Calculated properties

compound  case  method  TS distance between the two Si atoms that become bonded [Å]  d(H–Si) at the TS (bond formed) [Å]  transition-state interatomic distance of the Si–H bond broken in the reaction [Å]  lower bound on the TS imaginary frequency [cm⁻¹]
2×1-reconstructed clean Si(001)  reaction SiH4(g) → SiH3* + H* (dissociative adsorption) at neighbouring atoms of two dimers in one row (bare Si and bare Si), lateral cell area of 2.36 nm²  r2SCAN+rVV10  2.91  1.74  1.68  228